At the r2SCAN meta-GGA level, interstitial N at the coincidence interface of Si-terminated CoSi2(111) with Ta-terminated WC-type TaN(0001) (one solute atom per 0.86 nm², matched at 7:12 surface cells, rotated by 10.9°, TaN strained by -2.2% and -2.2%) (remark: not checked against measurements; an idealized interface, with no sites tried inside the TaN; the conductor would break within itself first) shows a free-surface segregation energy from its most stable form, which pushes one Co off its site into an interstice, in bulk CoSi2 (negative if bound) (solute on the TaN fracture surface) of -4.02 eV.